crystal & symmetry & system & theory & remark & result \\
\hline
BaScO$_6$I & P312 & - & SevenNet-0 (machine-learned potential) & - & single-crystal elastic constant C44 28.52 GPa; ν$_{VRH}$ 0.305; aggregate compressional wave velocity V$_P$ 4.871 km/s; polycrystalline shear wave velocity 2.579 km/s; elastic Debye temperature θ$_D$ 338.5 K \\
Ta$_4$CuAgGa$_2$ & Pm & - & hybrid DFT (HSE06) & - & volume 17 Å³ per atom \\
NiCu6 & C2/m & +1.5% uniaxial strain along [010], other dimensions held & hybrid DFT (HSE06) & - & DOS within ~0.2 eV of E$_F$ 0.269 states/eV per atom; energy difference ΔE with respect to the unstrained lattice 1.477 meV/atom; uniaxial stress (+ tensile, − compressive) 2.840 GPa \\
Co$_5$Al$_4$Ge & P4/mmm & - & PET-OMat-S (machine-learned potential) & - & arithmetic mean of the Voigt and Reuss shear moduli 76.52 GPa; E$_{Hill}$ 199.6 GPa; single-crystal elastic constant C11 228.1 GPa; single-crystal elastic constant C12 143.7 GPa; single-crystal elastic constant C13 138.0 GPa; single-crystal elastic constant C33 231.3 GPa \\
Sc2Zr2Se3S3 & Pm & - & DFT (r2SCAN) & doubtful & DOS within ~0.2 eV of E$_F$ 0.266 states/eV per atom \\
CuIr$_7$ & Fm$\bar{3}$m & under biaxial strain of -3% in the (001) plane & DFT (r2SCAN) & doubtful: the average over energy may be far from the value at the Fermi level itself, and can even change the other way & DOS within ~0.2 eV of E$_F$ 1.146 states/eV per atom \\
YScZnIn & P$\bar{4}$3m & - & hybrid DFT (HSE06) & doubtful: it includes the strain energy of another functional's geometry & formation energy -0.5 eV atom⁻¹ \\
Na$_2$BiSbO$_4$ & C2 & - & MACE-MPA-0+D3(BJ) (machine-learned potential) & - & volume 15 Å³ per atom \\
V6CrMn & Cmmm & - & DFT-PBEsol & - & DOS within ~0.2 eV of E$_F$ 1.095 states/eV per atom \\
Y$_3$RhPd$_2$Ga$_3$ & P$\bar{6}$2m & using the Sc$_3$RhPd$_2$Ga$_3$ cell parameters & hybrid DFT (HSE06) & - & DOS within ~0.2 eV of E$_F$ 0.477 states/eV per atom \\
chalcopyrite magnesium germanium diarsenide & - & under 1 GPa pressure & AK13 & - & m$_e$* 0.23 mₑ \\
Ca$_3$LaSe$_4$ & Cmmm & [010] axis strained by -2.25%, remaining dimensions unchanged & DFT (r2SCAN) & - & calculated band gap 0.0 eV \\